DFT results

formula & symmetry & theory & remark & highest-frequency Γ mode without LO–TO splitting [cm-1] \\
\hline
beryllium copper gallium selenide BeCuGaSe$_{3}$ & Cm & SevenNet-0+D3(BJ) (machine-learned potential) & without LO-TO splitting & 521 \\